{"formula": "cubic STO", "case": "under biaxial strain of +2% in the (110) plane, other dimensions fixed", "xc": "DFT (PBE)", "mean nearest-neighbour distance [Å]": 2.154, "shortest Sr–neighbor distance in the first coordination shell [Å]": 2.787, "d_max from Sr to its first coordination shell [Å]": 2.843}
{"formula": "lead dioxide (PbO2)", "sg": "P42/mnm, tetragonal", "case": "at the lattice parameters of NaO2", "xc": "DFT (PBEsol)", "mean nearest-neighbour distance [Å]": 1.909, "average nearest-neighbor distance at the 6-coordinate Pb site [Å]": 2.316}